Computed values

With r2SCAN+rVV10, we obtain for Si(nPr)(OMe)3 adsorbed on W(110), with half a layer of O in threefold hollows (2×1) (molecular adsorption, coverage 0.59 nm⁻²) an adsorbate net charge from Bader analysis of 0.07 e and a work function change upon adsorption of -1.01 eV.

Calculations on the SiH2I adsorbate on a tetragonal MoSi2(112) slab with Si termination and a pre-existing Mo adlayer of 19.4 atoms nm⁻² (in-plane cell area 1.24 nm²) with rev-vdW-DF2 (remark: the surface itself rearranges; an adsorbed state may be short-lived) yield a q_ads (Bader) of -0.68 e, an adsorption-induced work function change of -0.10 eV and an upper end of the adsorbate's harmonic vibrational spectrum of 1499 cm^-1.

Calculations on SiMe3Cl adsorbed on hydroxylated wurtzite ZnO(0001), with 5.6 bridging OH per nm² (molecular adsorption, coverage 0.92 nm⁻²) with r2SCAN+rVV10 (remark: the slab has an unscreened polarization field; at best metastable, as a reacted form is lower in r2SCAN+rVV10) yield an adsorbate net charge from Bader analysis of -0.03 e and a vacuum level shift ΔE_vac due to adsorption of 0.25 eV.

With rev-vdW-DF2, we obtain for ZnI adsorbed on Mo(110) (remark: a bond is so stretched that an adsorbate may be little more than its pieces) a q_ads (Bader) of -0.41 e, a ΔΦ_ads at an area of 1.12 nm² per adsorbate of -0.42 eV and an upper end of the adsorbate's harmonic vibrational spectrum of 149 cm^-1.

Calculations on Cu(111) with adsorbed cyclo-C(O)CHCHCHCHCHCHCH with rev-vdW-DF2 yield a q_ads (Bader) of -0.96 e, a ΔΦ_ads at an area of 0.9 nm² per adsorbate of -0.75 eV and an upper end of the adsorbate's harmonic vibrational spectrum of 3056 cm^-1.

Calculations on Cu(dmap) adsorbed on Al-terminated θ-CuAl2(001) (dmap: 1-dimethylamino-2-propoxide) with rev-vdW-DF2 yield a q_ads (Bader) of -1.43 e, a ΔΦ_ads at an area of 1.46 nm² per adsorbate of -1.09 eV and an upper end of the adsorbate's harmonic vibrational spectrum of 3047 cm^-1.

With r2SCAN+rVV10, we obtain for NF3/Si(100)-(2×1)-Cl (one Cl bonded to each dimer atom) (molecular adsorption, coverage 0.85 nm⁻²) (remark: at best metastable, as a reacted form is lower in r2SCAN+rVV10) an adsorbate net charge from Bader analysis of -0.01 e and a vacuum level shift ΔE_vac due to adsorption of 0.08 eV.

Calculations on CCCCO(ads) on Ru(10-11) with rev-vdW-DF2 yield a q_ads (Bader) of -1.09 e, a ΔΦ_ads at an area of 0.93 nm² per adsorbate of 0.47 eV and an upper end of the adsorbate's harmonic vibrational spectrum of 1700 cm^-1.

With r2SCAN+rVV10, we obtain for ZnEt2 adsorbed on bare θ-TaN(0001), ending in Ta (coverage 1.12 per nm², intact) (remark: the surface is metastable, as it has a lower form; at best metastable, as a reacted form is lower in r2SCAN+rVV10) an adsorbate net charge from Bader analysis of -0.70 e and a work function change upon adsorption of -0.45 eV.

With r2SCAN+rVV10, we obtain for acetylacetone (enol) adsorbed on β-Si3N4(0001) with 6.0 F and 6.0 NH per nm² (molecular adsorption, coverage 0.67 nm⁻²) an adsorbate net charge from Bader analysis of 0.03 e and a vacuum level shift ΔE_vac due to adsorption of -0.59 eV.

With r2SCAN+rVV10, we obtain for CF4(ads) on a-SiO2, Si-CH3 site density 4.1 /nm² (molecular adsorption, coverage 0.69 nm⁻²) (remark: one small patch, and a learned potential made the glass) an adsorbate net charge from Bader analysis of -0.02 e and a vacuum level shift ΔE_vac due to adsorption of 0.02 eV.

Calculations on MeCp adsorbed on Ir(211) with rev-vdW-DF2 yield a q_ads (Bader) of -0.10 e, a ΔΦ_ads at an area of 1.09 nm² per adsorbate of -0.92 eV and an upper end of the adsorbate's harmonic vibrational spectrum of 3095 cm^-1.